compound  symmetry  case  method  remark  result  experiment
Al2Ru  I4/mmm, No. 139  -  SCAN  -  volume 14 Å³/atom  -
Y3Ba7O2  Cmmm, No. 65  -  PBEsol  -  energy of formation -0.6 eV/atom  -
Au2AlGaSe4  I222  -  BEEF-vdW  doubtful: it relaxed to a cell whose proportions differ from the given one's by over 8%  energy of formation -0.5 eV/atom  -
AgMgRbTe2  I-4m2, No. 119  -  AM05  -  bulk modulus 20 GPa  -
CdAl7  Fm-3m  -  LDA  -  volume 17 Å³/atom  -
Mg2HgTe3  Imm2, No. 44  -  LDA  -  calculated band gap 1.1 eV  -
SnHfS2Te2  Imma, No. 74  under biaxial strain of +2.4% in the (001) plane, other dimensions fixed  SCAN  -  density of states within about 0.4 eV of the Fermi level 0.302 states/eV per atom  -
wurtzite zinc sulfide  P6_3mc, No. 186  -  GW (G₀W₀@LDA)  -  calculated smallest direct gap 3.458 eV  band gap = 3.91 eV (2H, 2 K, gap at Gamma)